DFT results

WC predicts that V2Pd5Pt [#139] has a total magnetic moment per atom of 0.31 μB/atom.
PBEsol+U gives Ag2CrInO4 [C2/m] (remark: not the ground state) a total magnetic moment per atom of 0.00 μB/atom.
LDA (VWN) gives 2H-vanadium(IV) selenide [#194] a total magnetic moment per atom of 0.23 μB/atom.
PBEsol+U gives NaTbO2 [I41/amd] (-0.5% biaxial strain in the (001) plane) a total magnetic moment per atom of 1.50 μB/atom.
PBEsol+SOC gives FeIr2Rh [#119] (under 2 GPa pressure) a total magnetic moment per atom of 0.72 μB/atom.
SOGGA predicts that CoCrO3 [R-3] has a total magnetic moment per atom of 0.60 μB/atom.
LDA+U gives Ba2CuNiO4 [C2/m] (-3% biaxial strain in the (001) plane) a total magnetic moment per atom of 0.12 μB/atom.
r2SCAN0 predicts that Mg3VO4 [P2/c] has a total magnetic moment per atom of 0.00 μB/atom.